Calculated properties

With transition-state theory on HSE06-D3(BJ)//r2SCAN+rVV10, we obtain for the reaction Ru(chd)(CO)3 → Ru(chd)(CO)2* + CO (Ru(chd)(CO)3 = tricarbonyl(1,3-cyclohexadiene)ruthenium) at a full inhibitor layer of (dimethylamino)trimethylsilane (bound by SiMe3(NMe2) + H* → SiC3H9* + C2H7N; 2.8 per nm²) on a-SiO₂ with a surface OH coverage of 4.1 per nm² (1.45 nm² surface unit cell, gas-phase pressure of 10 Pa) (remark: not checked against measurements; from a constrained structure, not a true saddle; one patch of a glass that a learned potential made; the slab has a lower form; with estimated vibrations) a Arrhenius activation energy of the reaction from the adsorbed state (250 °C) of 2.22 eV, a log10 of the rate constant of the reaction from the adsorbed state in s⁻¹ (250 °C) of -7.5 and a log10 of the reaction probability per collision (250 °C) of -21.1.